Calculated properties

Crystal, Symmetry, Functional, Average volume per atom [A^3/atom]
AuIn2ScO6, #2, SCAN+rVV10, 12.0